Calculated properties

According to r²SCAN on r²SCAN+rVV10 geometries, a freestanding ZrO2 membrane with (011) faces and 8 cation layers, derived from the centrosymmetric Pbcn polymorph (indices for (a, b, c) = (5.0, 5.6, 5.2) Å, 2 H2O(ads) per 38 Å² on each side) (remark: not checked against measurements) has an energy of the crystal that it was cut from relative to the bulk monoclinic (P21/c) phase of 125.9 meV per cation. At the LDA on r²SCAN+rVV10 geometries level, a free-standing (001) film of 2 cation layers cut from antipolar orthorhombic (Pbca) Hf0.5Zr0.5O2 (indexed on a 10.0 × 5.2 × 5.1 Å cell, Hf and Zr in alternate planes, bare) (remark: not checked against measurements) shows an energy of the crystal that it was cut from relative to the bulk monoclinic (P21/c) phase of 27.2 meV per cation. At the r²SCAN on r²SCAN+rVV10 geometries level, an unsupported (111) nanosheet comprising 5 cationic layers of orthorhombic Pca21-HfO2 (P ∥ c, 5 H2O(ads) per face, 45 Å² cell) (remark: not checked against measurements) shows an energy of the crystal that it was cut from relative to the bulk monoclinic (P21/c) phase of 61.7 meV per cation.